a-InGaZnO₄ at a low density of 5.53 g/cm³, Ga atom (bonded to 4 O; 2.84 Å from the defect) at interstitial H (charge +1; as a hydroxyl; nearest metals In at 2.6 Å, In at 2.6 Å, In at 2.7 Å, Ga at 2.8 Å and Ga at 2.8 Å) by r2SCAN meta-GGA (remark: such values missed their lab check; a learned potential made the glass; includes a lasting rearrangement of the glass) => nuclear quadrupole coupling constant C_Q of ⁷¹Ga -9.9 MHz, quadrupolar asymmetry 0.43